DFT results

La5Ir2Zn5 [No. 12], (100) face, 17.2 Å film by r²SCAN+D3(BJ)-ATM → specific surface energy 1.10 J m-2
UPS [P4/nmm], (100) surface, 11.1 Å film by r2SCAN (remark: doubtful: it includes the strain energy of another functional's geometry) → specific surface energy 1.09 J m-2